tetragonal Sn₄ZnPt₃Y₂ in P4̄m2, no. 115
functional: DFT-r2SCAN
electric field gradient (EFG) Vzz at yttrium nuclei: 4.16 ×10²¹ V/m²
quadrupole asymmetry parameter for yttrium: 0.02
electric field gradient (EFG) Vzz at zinc nuclei: -2.32 ×10²¹ V/m²
quadrupole asymmetry parameter for zinc: 0.00
Zn NQCC (absolute value): 6.85 MHz
maximum zinc nuclear quadrupole resonance (NQR) frequency: 2.06 MHz

La12Co6Zn in Im-3
functional: DFT-r2SCAN
electric field gradient (EFG) Vzz at lanthanum nuclei: -8.62 ×10²¹ V/m²
quadrupole asymmetry parameter for lanthanum: 0.44
La NQCC (absolute value): 43.0 MHz
maximum lanthanum nuclear quadrupole resonance (NQR) frequency: 9.02 MHz
electric field gradient (EFG) Vzz at cobalt nuclei: -3.29 ×10²¹ V/m²
quadrupole asymmetry parameter for cobalt: 0.15